First-principles data

1. Ni9InSb2 (space group P-3m1): DFT (LDA) (remark: doubtful: it includes the strain energy of another functional's geometry) mixing energy relative to Ni3In and Ni3Sb in the Pm-3m structure -38.28 meV per atom
2. Ni9In2Sb (space group P-3m1): DFT (LDA) (remark: doubtful: it includes the strain energy of another functional's geometry) mixing energy relative to Ni3In and Ni3Sb in the Pm-3m structure -26.75 meV per atom